barium aluminum zirconium oxide (BaAl$_2$Zr$_2$O$_8$) (P$\bar{3}$) | HSEsol | m$_e$* 0.53 mₑ
Ge$_3$Sn$_2$SeTe$_4$ (Imm2), +3% (001) biaxial strain, out-of-plane dimension fixed | r2SCAN | energy difference ΔE with respect to the unstrained lattice 15.93 meV/atom | direction-averaged in-plane stress σ$_{ip}$ (positive for tension) 2.824 GPa
W$_2$S$_2$SeTe (P3m1) | PBE0@PBE | calculated bandgap 1.79 eV
AgH$_2$OCl (Pmma) | PBEsol | V/N 13.2 Å³/atom
tin nitride (Sn$_4$N$_5$) (C2/m) | HSE06 | V/N 13.5 Å³/atom
Mg3CoO6 (R-3) | PBEsol | formation energy per atom -1.84 eV per atom
Pb4Cu4TeSSe4 (P-1, #2), (100) plane strained biaxially by -2.4% | vdW-DF3-opt2 | V/N 22.8 Å³/atom
intermetallic RuPtPdCu (F$\bar{4}$3m) | r2SCAN+rVV10 | calculated bandgap 0.00 eV
Ge$_4$Si$_3$C (R3m), under biaxial strain of -1.5% in the (11$\bar{2}$0) plane | r2SCAN | lattice constant c 36.40 Å | crystal density 4.324 g/cm^3 | mean NN distance 2.196 Å | shortest Ge nearest-neighbour distance 2.210 Å | maximum distance from Ge to its first-shell neighbors 2.418 Å | lattice strain perpendicular to the (11$\bar{2}$0) planes 0.831 %
WTa2S4Se2 (P-6m2), -3% biaxial strain in the (0001) plane | HSE06+D3(BJ) | density of states N(E) averaged over approximately E$_F$ ± 0.2 eV 0.357 states/eV per atom
Sc$_4$TeS$_2$ (Cmcm), under biaxial strain of +1% in the (010) plane | SevenNet-0 (machine-learned potential) | V/N 20.5 Å³/atom
NbCo4Pt (F-43m), -1.5% biaxial strain in the (001) plane | PBEsol+DMFT | largest paramagnetic-state d-shell local moment at long times 0.547 μ_B | maximum instantaneous local moment of a d shell 1.736 μ_B | quasiparticle mass enhancement 1/Z 1.754
Sc$_2$HfNiCu$_2$Al$_3$ (Imm2) | r2SCAN | V/N 16.1 Å³/atom
LiGaSe$_2$ (lithium selenogallate) (P$\bar{4}$m2) | r2SCAN | crystal density 4.230 g/cm^3 | mean NN distance 2.448 Å | unit-cell edge length a 3.907 Å | lattice constant c 6.034 Å | mean distance between the lithium site and the 4 closest atoms 2.510 Å; vs expt.: LiGaSe2 (Pna21): density = 4.24 g/cm³ (single crystal, calculated from X-ray cell)
magnesium mercury zinc telluride (Mg$_2$HgZnTe$_4$) (P3m1) | WC | V/N 32.3 Å³/atom
ordered SnSe$_{0.75}$Te$_{0.25}$, nanosheet, +2.25% equibiaxial in-plane strain | LDA | electron affinity (EA) 3.77 eV